Simulation summary

At the PBEsol on HSE06 geometries level, Si on Ga's site next to interstitial N in wurtzite GaN (P63mc) (charge +1, spin 1/2, about Cs symmetry, nucleus: Ga with 4 N at 1.90 to 1.92 Å, 1.9 Å from the atom with the most spin, mean of 2 alike) (remark: the isotropic part lacks core polarization) shows an A_iso(⁶⁹Ga) of -67.6 MHz and an axial hyperfine coupling constant b of ⁶⁹Ga (with A∥ = a + 2b) of -1.48 MHz.